- VW2MoSi8 (P2/m, monoclinic), (010) biaxial strain, ε = +1%: r2SCAN meta-GGA density of states within about 0.4 eV of the Fermi energy 0.241 states/eV per atom, energy difference ΔE with respect to the unstrained lattice 4.598 meV/atom, mean in-plane stress (negative in compression) 5.455 GPa
- HfTa2C3 (P2/m, monoclinic): r2SCAN meta-GGA density of states within about 0.4 eV of the Fermi energy 0.266 states/eV per atom
- Mg3Cu2O4Cl2 (I4/mmm, tetragonal), pressurized to 3 GPa: DFT-LDA density of states within about 0.4 eV of the Fermi energy 0.144 states/eV per atom
- InSb5Al2N8 (I-4m2, tetragonal): GGA-PBE density of states within about 0.4 eV of the Fermi energy 0.446 states/eV per atom
- GaAlNAs (Pmm2, orthorhombic): GGA-PBE density of states within about 0.4 eV of the Fermi energy 0.142 states/eV per atom
- ordered Ge0.5SiSn0.5C (P3m1, trigonal), +2.25% (0001) biaxial strain, out-of-plane dimension fixed: PBE+rVV10L density of states within about 0.4 eV of the Fermi energy 0.101 states/eV per atom
- Mg2HgIn2Sn (Pm, monoclinic): r2SCAN meta-GGA density of states within about 0.4 eV of the Fermi energy 0.368 states/eV per atom
- V3WS8 (Imm2), on the lattice of Mo3WS8: DFT-LDA density of states within about 0.4 eV of the Fermi energy 0.568 states/eV per atom, spin polarization P close to the Fermi level -6.69 %, largest local spin magnetic moment μ_spin 0.496 μB
- TiVO4 (P-42_1m, tetragonal), (001) biaxial strain, ε = +1.5%: DFT-LDA density of states within about 0.4 eV of the Fermi energy 0.437 states/eV per atom, spin polarization P close to the Fermi level 61.77 %, largest local spin magnetic moment μ_spin 0.759 μB
- WFeCu2Sb2 (P4mm, tetragonal), uniaxial [110] strain of +4.5%, laterally clamped: GGA-PBEsol (remark: doubtful: the average over energy may be far from the value at the Fermi level itself, and can even change the other way) density of states within about 0.4 eV of the Fermi energy 0.751 states/eV per atom
- MoSiC2 (P3m1), +3% biaxial strain in the (11-20) plane: GGA-PBEsol density of states within about 0.4 eV of the Fermi energy 0.464 states/eV per atom, energy difference ΔE with respect to the unstrained lattice 25.61 meV/atom, mean in-plane stress (negative in compression) 12.32 GPa
- Nb3W3C5 (Cm, monoclinic), +0.8% axial strain in the [100] direction: GGA-PBE density of states within about 0.4 eV of the Fermi energy 0.416 states/eV per atom, energy difference ΔE with respect to the unstrained lattice 0.707 meV/atom, longitudinal stress in uniaxial tension (+) or compression (−) 2.688 GPa